Calculated properties

Formula, System, Method, Remark, Workfunction [eV]
HfZrBi₂Br₂, "2D sheet, +1.5% biaxial strain in its plane", GGA-PBE, -, 4.3
GaSbTe₃, 2D sheet, HSE, doubtful: this k-mesh is coarse for a metal, 5.1